Task: estimate the r2SCAN+U result for triclinic V₂Cu₃Bi₄O₁₄ (P1̄).
Answer: calculated least direct gap 2.15 eV and calculated band gap with spin-orbit coupling 2.07 eV

Q: What does DFT-r2SCAN give for cubic Rh₃Mg₃Si₈ (F4̄3m)?
A: The field gradient Vzz (Rh) is -1.93 ×10²¹ V/m² and the field gradient's asymmetry (Rh) is 0.30.

Task: estimate the r2SCAN+rVV10 result for K3U3VSe8 (R-3m).
Answer: magnetic moment 0.67 μB/atom

Q: What does DFT-r2SCAN give for cubic ZnPdMgY (F4̄3m)?
A: The reflectance (450 nm) is 24 %, the reflectance (550 nm) is 53 %, the reflectance (633 nm) is 69 % and the reflectance (650 nm) is 72 %.

Task: estimate the r2SCAN+rVV10 shifted to the HSE06 gap result for triclinic C₁₀H₉O₃N₂Cl·H₂O (P1).
Answer: refractive index at long wavelengths 1.81, electronic permittivity 3.29, refractive index at 589 nm 1.88, birefringence at long wavelengths 0.555, birefringence at 589 nm 0.669 and Abbe number 14

Q: What does r2SCAN + SOC give for Sc(NH3)2Br3 (P-1)?
A: The valence spin splitting is 0.00 meV, the valence spin splitting coefficient α is 0.00 eV Å, the conduction spin splitting is 0.00 meV and the conduction spin splitting coefficient α is 0.00 eV Å.

Q: What does r2SCAN+rVV10 give for C12H24Cl2CuN4O18Sr2 (P-1)?
A: The elastic constant (C11) is 41.1 GPa, the elastic constant (C12) is 17.3 GPa, the elastic constant (C13) is 24.6 GPa, the elastic constant (C22) is 24.9 GPa, the elastic constant (C23) is 12.7 GPa and the elastic constant (C33) is 42.6 GPa.

Task: estimate the DFT-r2SCAN result for V2O5 (Cc).
Answer: mean Bader basin volume (V) 7.2 Å³ and mean Bader basin volume (O) 16.0 Å³

Task: estimate the DFT-HSE06 result for trigonal VAlKBr₆ (P3̄1c).
Answer: sizes of the largest moments within atomic spheres (V) 2.57 μB

Task: estimate the DFT-r2SCAN result for SrCuP2O7 (P21/c).
Answer: gap slope with pressure -4.6 meV/GPa, calculated gap slope with log volume 0.33 eV, calculated least direct gap slope with log volume 0.30 eV, log moment slope with log volume 0.01 and hydrostatic bulk modulus 71.6 GPa

Q: What does r2SCAN shifted to the HSE06 gap give for monoclinic VZnTeO₆ (C2/c)?
A: The refractive index at long wavelengths is 2.15, the electronic permittivity is 4.63, the refractive index at 589 nm is 2.27, the birefringence at long wavelengths is 0.314, the birefringence at 589 nm is 0.464 and the Abbe number is 8.4.

Q: What does DFT-r2SCAN give for tetragonal Pt₉ScSb₂ (P4/mmm)?
A: The interband ε2 (3 eV) is 23 and the interband ε2 (5 eV) is 9.3.

Q: What does DFT-r2SCAN give for orthorhombic Ni₂GeTe (Pmmn)?
A: The colour CIELAB (L*) is 80, the colour CIELAB (a*) is 0.00, the colour CIELAB (b*) is 18 and the colour CIELAB (C*) is 18.

Task: estimate the DFT-r2SCAN result for tetragonal Sn₂Mg₂BaO₇ (I4/mmm).
Answer: volume 12.3 Å³/atom

Q: What does DFT-r2SCAN give for hexagonal Ga₃Rh₉Y₃Si₂ (P6̄2m)?
A: The mean Bader charge (Y) is 1.70 e, the mean Bader charge (Rh) is -0.89 e, the mean Bader charge (Ga) is 0.41 e and the mean Bader charge (Si) is 0.82 e.

Task: estimate the r2SCAN+U result for Sr3Cr2ZrO9 (C2).
Answer: largest spin moment within a sphere 1.64 μB